Calculated properties

the aqueous conversion of C4H3O4⁻ (singlet, protonated at carboxyl O) to C4H3O4⁻ (singlet, closed by a hydrogen bond from an acidic OH to another of its oxygens, protonated at carboxyl O) (ligand, in any protonation state: maleate) was studied in ωB97M-V/SMD//B3LYP-D4 with no outer waters (remark: not checked against measurements), where its standard free energy change ΔG° at 25 °C equals -21.6 kJ/mol.
Within r²SCAN+rVV10, a free-standing (001) film of 6 cation layers cut from polar orthorhombic (Pca21) ZrO2 (polar axis c, with 2 HF taken up on each face per 27 Å² cell, faces named by its polarization as cut) (remark: not checked against measurements; the film left that phase as it relaxed, and what it became depends on the search) is found to have a cation interlayer distance d_1,2, counted from the positive polar face of 2.801 Å, a cation interlayer distance d_2,3, counted from the positive polar face of 2.350 Å, a cation interlayer distance d_3,4, counted from the positive polar face of 2.819 Å, a cation interlayer distance d_4,5, counted from the positive polar face of 2.351 Å and a cation interlayer distance d_5,6, counted from the positive polar face of 2.800 Å.